First-principles data

compound & case & theory & IAO partial charge of the central Si [e] & charge of the departing C atom in the intrinsic atomic orbital basis [e] & Si-O Wiberg bond order (new bond) \\
\hline
second intermediate in the aqueous cleavage of the Si-C bond of SiF3-C≡CH (a cluster model of a low-k film, as made or after a plasma) by OH⁻ & 3 further explicit waters, etchant at 1 mol/L, associative path; at this point: with the bond broken and a new group on the center & ωB97M-V/SMD//B3LYP-D4 & 2.11 & -0.55 & 0.90 \\